With DFT (LDA), we obtain for wurtzite GaN with Li on 8.33% of the cation sites and Ti on 16.7% of the cation sites (stress-free, one quasi-random Ga36Ti8Li4N48 cell) (remark: the same calculation in r2SCAN+rVV10 missed its lab check) an ε∞,⊥ of 6.33 and a high-frequency dielectric constant parallel to the c axis of 6.56.

With DFT-r2SCAN, we obtain for wurtzite AlN with Fe on 8.33% of the cation sites (stress-free, one quasi-random Al44Fe4N48 cell) (remark: the same calculation in r2SCAN+rVV10 missed its lab check) an ε∞,⊥ of 4.55 and a high-frequency dielectric constant parallel to the c axis of 4.77.

Calculations on wurtzite ZnO with 8.33% Na on the cation sublattice compensated by V_O on 4.17% of O sites (fully relaxed, single Zn₄₄Na₄O₄₆ SQS) with DFT-r2SCAN (remark: the same calculation in r2SCAN+rVV10 missed its lab check) yield an ε∞,⊥ of 4.24 and a high-frequency dielectric constant parallel to the c axis of 4.31.

With r2SCAN+rVV10, we obtain for wurtzite ZnO alloyed with Na and B at 25% and 25% of the cation sites, respectively (fully relaxed, single Zn₂₄Na₁₂B₁₂O₄₈ SQS) (remark: this method missed its lab check) an ε∞,⊥ of 3.29 and a high-frequency dielectric constant parallel to the c axis of 3.27.